First-principles data

[r2SCAN] S substituting for Al at the coincidence interface of RuAl(110) with O-terminated α-quartz SiO2(0001), one solute atom per 1.26 nm², matched at 10:6 surface cells, rotated by 0°, SiO2 strained by 1.1% and -1% (remark: not checked against measurements; an idealized interface, with no sites tried inside the SiO2; the partner has distorted; may not be fully relaxed; the host has moments that may be an artifact; the interface was relaxed in a higher electronic state; the solute relaxes over 1 Å off that site): segregation energy at the most stable site, relative to a substitutional site in bulk RuAl (negative = favorable segregation) = -1.48 eV
[r2SCAN with a full core hole] amorphous indium gallium zinc oxide with an atomic ratio of In:Ga:Zn = 1:4:1, O atom (neighbours Ga at 1.87 Å (which has 5 O), Ga at 1.92 Å (5 O), In at 2.10 Å (5 O)), pristine, quenched model 8, 1 eV broadening, energies calibrated against the measured ZnO peak (remark: not checked against measurements; a learned potential made the glass): peak absorption cross section at the oxygen K edge (1st peak out of 2) = 1.12 Mb, absolute height of the 2nd of 2 peaks in the oxygen K-edge absorption spectrum = 1.00 Mb
[r2SCAN] amorphous In-Ga-Zn oxide (In:Ga:Zn = 1:3:6), O atom (bonded to 2 Ga and 1 Zn; 2.78 Å from the defect) at an O vacancy holding one H (charge +1; as H on metal; the missing O was bonded to 4 Zn; nearest metals Zn at 2.0 Å, Zn at 2.0 Å, Zn at 2.9 Å, Zn at 2.9 Å and Zn at 3.3 Å) (remark: not checked against measurements; a learned potential made the glass; without the cell's charged background, about 0.2 eV higher per unit of positive charge; with the core hole its sign may differ): O 1s XPS binding energy shift (initial-state approximation) referenced to the mean of all O sites in the defect-free film = 0.32 eV, initial-state contribution to the O 1s binding energy shift, referenced to the same atom with no defect present = 0.04 eV
[RPBE//rev-vdW-DF2] reaction Ni(CH2CHCH2)(Cp)* → Ni(CH2CHCH2)* + (Cp)* on Ni-terminated δ-Ni2Si(100) (axes b < a < c) precovered with 4.8 I per nm², periodic surface cell of 1.05 square nanometres (remark: the layer rearranges into a higher form than its reference, and a lower one may exist; the reactant is unbound in this method, so this means little): E_a from the adsorbed reactant = 2.16 eV
[HSE06] o-HfO₂ in Pca2₁, #29, W_Hf, charge -1, spin 3/2, about C1 symmetry, nucleus: W with 6 O at 2.07 to 2.23 Å, part of the defect and with the most spin (remark: transition-metal guests' couplings missed their lab check; the electron may be partly the host's own; the orbital term is left out, and may be large; the isotropic part lacks core polarization; in a test radical the isotropic part was over 25% off the all-electron value): anisotropic ¹⁸³W hyperfine coupling constant b (A∥ = a + 2b) = -2.94 MHz
[ωB97X-D3(BJ)] activated complex of the bimolecular gas-phase abstraction in which SiCl(CH₃)₃ and NH₂ react to form SiCl(CH₂)(CH₃)₂ and NH₃, on the doublet surface: d(C–H) of the breaking bond = 1.30 Å, C-H Mayer bond order (breaking bond) = 0.55, r(N–H) for the bond being formed = 1.29 Å, Mayer bond order of the developing nitrogen–hydrogen bond = 0.52
[HSE06 on r2SCAN geometries] amorphous indium gallium zinc oxide with an atomic ratio of In:Ga:Zn = 5:1:3, O atom (bonded to 2 In and 1 Ga; 2.03 Å from the defect) at interstitial H (charge +1; as a hydroxyl; nearest metals Zn at 2.6 Å, In at 2.6 Å, In at 2.7 Å, In at 2.7 Å and In at 2.8 Å) (remark: such values missed their lab check; a learned potential made the glass): ¹⁷O C_Q = 5.09 MHz
[DD-PBE0 on HSE06 geometries] wurtzite GaN in P6₃mc, #186, Ca_Ga–Al_Ga, charge 0, spin 1/2, about C1 symmetry, nucleus: N with 4 Ga at 1.92 to 1.96 Å, 2.89 Å from the atom with the most spin: ¹⁴N Fermi contact hyperfine constant = 3.39 MHz, ¹⁴N dipolar HFCC A_dip (A∥ = A_iso + 2A_dip) = 3.70 MHz, ¹⁴N quadrupole coupling constant e²qQ/h = 0.30 MHz, atomic spin population (Voronoi partitioning) = 0.066 electrons